Calculated properties

KHBr2 (I4/mcm) was studied in DFT-HSE06, where its theoretical band gap equals 5.55 eV.